Calculated properties

Crystal, System, Method, Remark, Result
HfO2:Al (6.25 cat%) in the monoclinic P21/c phase with compensating V_O on 1.56% of sites, "in-plane lattice fixed to the polar phase's (111) plane at +2% biaxial strain, most stable orientation of this phase, one Hf30Al2O63 special quasirandom structure", r2SCAN+rVV10, -, effective coordination number of Al 5.4; mean bond length of Al 1.946 Å; effective coordination number of Hf 6.6; mean bond length of Hf 2.117 Å; effective coordination number of O 3.3; mean bond length of O 2.104 Å
gas-phase conversion of TaBr5 to Ta(SiCl3)Br4 via silylation by SiHCl3 with release of HBr, -, r2SCAN-D4//ωB97X-D3(BJ), not checked against measurements, reaction enthalpy at 298 K 121.8 kJ/mol